Formula  Symmetry  System  Functional  Remark  Result
ordered In0.125Ga0.875Se0.5S0.5  #6  Vac_Se[0] center (site 2 of 4), 32-atom cell, μi = μi(pure element)  rVV10  -  formation energy 2.58 eV
Rb2FrBr3  #164  Fr_Rb[0] center, 24-atom cell, μi = μi(pure element)  DFT-LDA  -  formation energy 0.22 eV
SrB2MnO6  #148  B_Mn[0] center, 40-atom supercell  r2SCAN+rVV10  -  cell spin magnetic moment 8 μ_B; highest spin magnetic moment among all atomic sites 2.608 μ_B
Al4Mo  #8  Zn_Al center (site 1 of 7), 1 of 24 replaced  DFT (PBEsol)  -  DOS within ~0.4 eV of EF 0.412 states/eV per atom
Ag2TeI4  #87  -  HSE06 hybrid DFT  -  formation energy -0.33 eV per atom
ordered Hg0.5Zn0.5Se  #115  As_Se center, 1 of 16 replaced  r2SCAN meta-GGA  -  calculated widest gap in the density of states around EF 0.296 eV; calculated gap between the highest occupied and lowest unoccupied levels 0.000 eV
(100)-oriented Zn3Ni7 surface  #12  slab thickness = 12.4 Å  HSE06 hybrid DFT  doubtful: it includes the strain energy of another functional's geometry  surface energy γ 1.26 J m⁻²
RuYSi  #129  -  DFT (PBEsol)  -  bulk modulus B 113 GPa
MoZr2Si2  #127  -  OFR2  -  calculated E_gap 0.00 eV
CrSeBr  -  two-dimensional structure  r2SCAN meta-GGA  -  highest spin magnetic moment among all atomic sites 3.039 μ_B
Sn3Se3S  -  Vac_Sn[0] center (next to 1 S and 3 Se) in a sheet, 28-atom supercell  HSE06 hybrid DFT  -  calculated widest gap in the density of states around EF 0.776 eV; calculated gap between the highest occupied and lowest unoccupied levels 0.776 eV
GaIn6N2As5  #8  Ti_In center (site 2 of 6), 1 of 18 replaced  HSE06 hybrid DFT  -  cell spin magnetic moment 0.556 μ_B; highest spin magnetic moment among all atomic sites 0.532 μ_B
SnGa5Sr3Ba2  #187  As_Sn center, 1 of 4 replaced  r2SCAN+SOC  doubtful: it includes the strain energy of another functional's geometry  substitutional energy -0.72 eV
TaPdCu4  F-43m  neutral Pd vacancy, 24-atom cell, from the pure elements  r2SCAN+SOC  -  formation energy 3.30 eV
rhombohedral double perovskite TaBiBa2O6  -  Lu_Bi center, 1 of 4 replaced  r2SCAN meta-GGA  -  cell parameter a 6.044 Å; unit-cell edge length c 14.69 Å; average distance from the dopant site to its 6 nearest neighbors 2.240 Å; volume change per atom -1.804 %
Zn4Pd5Ta  #123  -  HSE06 hybrid DFT  -  DOS within ~0.4 eV of EF 0.272 states/eV per atom
RuWNb2O8  #65  -  DFT-LDA  doubtful: it includes the strain energy of another functional's geometry  formation energy -2.50 eV per atom
(100)-oriented Al3GaBAs5 surface  #44  slab thickness = 5.8 Å  r2SCAN meta-GGA  doubtful  vacuum work function 5.21 eV
Pt2YLa  #38  -  DFT (PBEsol)  -  DOS within ~0.4 eV of EF 0.656 states/eV per atom
NiV  #62  Ti_V center (10-fold site), 1 of 16 replaced  r2SCAN meta-GGA  -  substitutional energy -0.60 eV
InAg2Ca  #194  -  SevenNet-l3i5 (machine-learned potential)  without LO-TO splitting  maximum zone-center phonon frequency (no LO-TO splitting) 177 cm-1
(100)-oriented WZrSi surface  #62  slab thickness = 10.4 Å  HSE06 hybrid DFT  -  vacuum work function 3.06 eV
Ga3Pd4Ca2Si  #115  Pt_Pd center (site 1 of 3), 12.5% Pt doping  DFT-LDA  -  DOS within ~0.4 eV of EF 0.460 states/eV per atom
Ba3PdO4  I4/mmm  -  mBJ  -  calculated E_gap 2.88 eV